Calculated properties

tetragonal Nb9TiBa4O18 (P4/mmm) by r2SCAN => formation energy per atom -2.85 eV/atom
hexagonal PbHf4C3 (P6_3/mmc) by r2SCAN => G-modulus 120 GPa, E 293 GPa
rhombohedral W15Sc16N48Te (R3) by r²SCANh => formation energy per atom -1.03 eV/atom
BaBiSb (P21/m), (11-1) surface by r²SCAN+rVV10 => surface energy σ 0.51 J/m^2
orthorhombic yttrium molybdate (100) (Pbcn) by r2SCAN => E_vac − E_VBM 8.22 eV
orthorhombic Sm2BaS4 (Pnma) by G₀W₀@r²SCAN (remark: 4f levels left out) => calculated G0W0 band gap 3.15 eV
triclinic Ba3Nb2O18P4 (P-1) by r2SCAN => average volume per atom 15.2 Å³ per atom
TbNi3Cu2 (P6/mmm), (10-10) surface, no spin by r2SCAN => surface energy σ 1.91 J/m^2
Ho2Ge2O7 pyrogermanate by r2SCAN => bulk modulus 154 GPa
orthorhombic AlZnSbTe (Pmn2_1) by r²SCAN+rVV10 => calculated E_gap 1.82 eV
rhombohedral Zr3HfC2 (R-3m) by r2SCAN => formation energy per atom -0.75 eV/atom
monoclinic PbTe5O11 (C2/c) by HSE06 => net magnetization 0.00 μB/atom